Formula, System, Method, Computed E_gap [eV], measured
ZB InP, +1% (001) biaxial strain, HSE06@PBE, 0.95, "unstrained InP (cubic, F-43m): band gap = 1.34 eV (293 K)"